Simulation summary

Within DFT-r2SCAN, Ag3Ca3AsP2 (No. 190) is found to have an energy relative to the P-62m ordering with 67% unlike pairs of 4.776 meV/atom.